Calculations on ZnLi₂SiSe₄ (space group Pc, No. 7) with QSGW yield a least direct gap by QSGW of 5.05 eV.
With QSGW, we obtain for SnO (space group Pca21) a least direct gap by QSGW of 4.00 eV. In experiments on SnO (P4/nmm), the smallest direct gap is 2.27 eV.